First-principles data

| crystal | symmetry | system | theory | remark | result | expt. |
|---|---|---|---|---|---|---|
| Al4PBi2Sb | P3m1 | neutral phosphorus vacancy, 32-atom cell | SCAN | - | D(E) averaged from about 0.4 eV below to about 0.4 eV above EF 0.164 states/eV per atom | - |
| (010) Au3Ag surface | C2/m | 4.3 Å film | PBEsol | - | average nearest-neighbor distance 2.794 Å; film thickness measured between the outermost atomic centers 2.809 Å; minimum distance between any two atoms 2.762 Å | - |
| Bi4I3Br | Cm | - | PBE+D3(BJ) | - | lattice parameter along the a axis 14.59 Å; unit-cell parameter b 4.341 Å; c lattice constant 10.41 Å | - |
| ZnCdSe2 | P3m1 | As substituting for Se (next to 4 Zn), 6.25% As | PBE | - | lattice parameter along the a axis 4.193 Å; c lattice constant 13.99 Å; mean distance between the dopant and its 4 nearest neighbours 2.464 Å; ΔV/V (per-atom volumes) -0.171 % | - |
| ZrGeSi4N8 | F-43m | - | SCAN | - | CBM effective mass 0.29 m_e | - |
| monoclinic InSe | C2/m | - | LDA | - | harmonic mean of the directional hole effective masses 0.208 m_e | InSe (γ, R3m): hole mass 0.17 m_e (along c, photoluminescence) |
| (10-10) CoGe2 surface | P-3m1 | 10.5 Å film | MACE-MPA-0 (machine-learned potential) | - | surface formation energy 0.4 J/m^2 | - |
| Pt3Se4S2 | R3 | nanosheet, 2 layers | PBE+D3(BJ) | doubtful | E_vac − E_VBM 4.7 eV | - |
| monoclinic Nb6C5 | - | oxygen substituting for carbon (site 3 of 3), 20% O | r2SCAN | - | D(E) averaged from about 0.4 eV below to about 0.4 eV above EF 0.424 states/eV per atom | - |
| (11-20) InScO3 surface | R3c | 10.9 Å film | PBEsol | - | E_vac − E_VBM 6.6 eV | - |
| HfTiGe2Si2 | F222 | (110) surface, 4.3 Å film | PBEsol | - | D(E) averaged from about 0.2 eV below to about 0.2 eV above EF 0.518 states/eV per atom | - |
| (100) TiSi surface | Cmmm | 14.5 Å film | PBE | - | D(E) averaged from about 0.2 eV below to about 0.2 eV above EF 0.638 states/eV per atom | - |